## TiPd$_2$Al$_3$ (P$\bar{3}$m1), double counting: fixed, bands: pbesol, kelvin: 600
PBEsol+DMFT at 600 K with a fixed double counting, paramagnetic results
DMFT spectral gap in the paramagnetic state: 0.0 eV
DMFT mass enhancement 1/Z: 1.25
DMFT electronic specific heat coefficient per formula unit: 9.9 mJ/(mol K²)
local magnetic moment at long times in dynamical mean-field theory: 0.39 μB
instantaneous on-site magnetic moment m$_{inst}$ (DMFT): 1.746 μB

## Fe$_{11}$Si$_5$ (Pm$\bar{3}$m)
PBEsol+DMFT at 600 K with a fixed double counting, paramagnetic results
DMFT spectral gap in the paramagnetic state: 0.0 eV
largest instantaneous local magnetic moment along one axis from DMFT: 2.63 μB
maximum single-axis long-lived local moment of the paramagnetic phase from DMFT: 2.37 μB

## sulvanite Cu3VS4 (P-43m)
r2SCANh results
calculated minimum direct band gap: 2.20 eV
ρ: 3.91 g/cc
formation energy ΔE$_{cp}$ relative to the most competing phases: -114 meV atom⁻¹
measured: density 4 g/cm³ (sulvanite, specific gravity, natural mineral)

## ordered Ga$_{0.5}$Al$_{0.5}$PO$_4$ (C2)
derived from r2SCAN and from the RPA on formation and cohesion (on r2SCAN's orbitals) results
formation energy difference (RPA − DFT): 0.00 eV atom⁻¹

## Si$_3$P$_4$ (I$\bar{4}$2m)
DFT (r2SCAN) results
ρ: 2.59 g/cc
formation energy ΔE$_{cp}$ relative to the most competing phases: 21 meV atom⁻¹
cohesive energy (E$_{coh}$): 4.09 eV atom⁻¹

## defect chalcopyrite ZnGa$_2$Te$_4$
DFT (r2SCAN) results
ΔH$_f$: -0.47 eV atom⁻¹

## Ti10Al3Sb3 (P-62m)
DFT (r2SCAN) results
magnetization M: 0.00 μB/atom

## Ta$_4$Cr$_3$Os (Pmmm), non-spin-polarized
DFT (r2SCAN) results
ΔH$_f$: -0.11 eV atom⁻¹

## La$_4$Ag$_2$O (I4/mmm)
DFT (r2SCAN) results
bulk elastic modulus: 62 GPa

## AlRu2O6 (P42/mnm)
DFT (r2SCAN) results
calculated E$_g$: 0.00 eV

## Ca$_2$Al$_3$Si (R$\bar{3}$m), (0001) facet
DFT (r2SCAN) results
workfunction: 2.83 eV

## orthorhombic I (Cmce), (100) facet
r2SCAN+rVV10 results
ionisation energy: 6.23 eV